HSE predicts that ordered Ga0.75Al0.25N in I-42m (temperature: 300) has a phonon thermal conductivity along c at 300 K from Boltzmann transport calculations with the HSE06 hybrid functional of 121.09 W/(m K).
HSE predicts that PbHfO4 (lead hafnium oxide) in Cmmm (temperature: 300, grain: 20) has a phonon thermal conductivity along c at 300 K from Boltzmann transport calculations with the HSE06 hybrid functional of 30.60 W/(m K).
HSE predicts that ZnCoRhO4 (zinc cobalt rhodium oxide) in Imma (temperature: 300) has a phonon thermal conductivity along c at 300 K from Boltzmann transport calculations with the HSE06 hybrid functional of 52.16 W/(m K).
HSE gives ordered Ga0.5Al0.5F3 in R-3 (temperature: 300) a phonon thermal conductivity along c at 300 K from Boltzmann transport calculations with the HSE06 hybrid functional of 10.09 W/(m K).
HSE predicts that ordered Ga0.5Al0.5P in P-4m2 (temperature: 300) has a phonon thermal conductivity along c at 300 K from Boltzmann transport calculations with the HSE06 hybrid functional of 45.14 W/(m K).
HSE predicts that Li4CuAgSb2 (lithium copper silver antimonide) in P-4m2 (temperature: 300) has a phonon thermal conductivity along c at 300 K from Boltzmann transport calculations with the HSE06 hybrid functional of 1.73 W/(m K).
HSE predicts that rhombohedral aluminum fluoride (temperature: 300) has a phonon thermal conductivity along c at 300 K from Boltzmann transport calculations with the HSE06 hybrid functional of 20.27 W/(m K). When AlF3 (phase not stated) is measured, the thermal conductivity is 0.31 W/(m K) (cross-plane, 0.194-0.544 um film on sapphire).
HSE gives CaScB3O7 in P21 (temperature: 300) a phonon thermal conductivity along c at 300 K from Boltzmann transport calculations with the HSE06 hybrid functional of 10.74 W/(m K).